DFT results

With HSE06, we obtain for ordered PuSe0.25S0.75 [#221] (under biaxial strain of +0.8% in the (001) plane) a theoretical band gap of 0.00 eV.
With HSE06+D3(BJ), we obtain for C6H8N2O2 [#14] a theoretical band gap of 3.14 eV.